First-principles data

clean (0001) facet of Ru, reaction HfCp2Me2 → C12H15Hf* + H* (by C-H scission; HfCp2Me2 = bis(cyclopentadienyl)dimethylhafnium) at a full inhibitor layer of butanal (bound by butanal → C4H7O* + ½ H2; 3.8 per nm²), less one molecule per cell,, A = 1.57 nm² per cell by optB88-vdW//r2SCAN+rVV10 (remark: not checked against measurements) => reaction energy (from the separated reactants to the adsorbed products) -1.03 eV
clean C54-TiSi2(001) surface, reaction HfCp(OMe)3 → Hf(OMe)3* + C5H5* (HfCp(OMe)3 = (cyclopentadienyl)trimethoxohafnium), A = 1.57 nm² per cell by r2SCAN+rVV10 (remark: not checked against measurements; other bonds change too; the slab has a lower form) => reaction energy (from the separated reactants to the adsorbed products) -3.21 eV